RbCaScCl6 in P-31c; r2SCAN+rVV10 shifted to the HSE06 gap; refractive index at 589 nm (E ⊥ c): 1.67; real part of the refractive index for E ∥ c at 589 nm: 1.65
LiTmIn2Cl6 in P2_1/c; r2SCAN+rVV10 shifted to the HSE06 gap; refractive index n along [010] at λ = 589 nm: 2.04; refractive index at 589 nm for light polarized almost perpendicular to the bc plane: 2.05; index of refraction at 589 nm for light polarized 5° from the c-axis: 2.05
Rb3PbSn2Cl9 in P-3m1; r2SCAN shifted to the HSE06 gap with spin–orbit coupling; refractive index at 589 nm (E ⊥ c): 2.44; real part of the refractive index for E ∥ c at 589 nm: 2.52
Ac2NHTe in I-4m2; r2SCAN shifted to the HSE06 gap with spin–orbit coupling; refractive index at 589 nm (E ⊥ c): 2.87; real part of the refractive index for E ∥ c at 589 nm: 2.86
BaInSb in Cm; r2SCAN+rVV10 shifted to the HSE06 gap; real part of the refractive index for E ∥ c at 589 nm: 3.49; refractive index n along [010] at λ = 589 nm: 4.35; refractive index at 589 nm normal to the bc plane: 4.31
AgSb(PO4)2 in P-3; r2SCAN shifted to the HSE06 gap; refractive index at 589 nm (E ⊥ c): 1.73; real part of the refractive index for E ∥ c at 589 nm: 1.79
Li3BaSr2BiSb2 in Amm2; r2SCAN shifted to the HSE06 gap with spin–orbit coupling; refractive index n_a at 589 nm: 3.91; refractive index n along [010] at λ = 589 nm: 4.09; real part of the refractive index for E ∥ c at 589 nm: 4.07
Cs3GaO3 in C2/m; r2SCAN shifted to the HSE06 gap; index of refraction at 589 nm for light polarized 36° from the c-axis: 1.82; refractive index n along [010] at λ = 589 nm: 1.84; RI at 589 nm (vibration direction 51° from a): 1.86